DFT results

PBEsol predicts that SnBi2PbO6 (R3) (in the unit cell of FeBi2PbO6) has a harmonic mean of the directional hole effective masses of 0.865 m_e.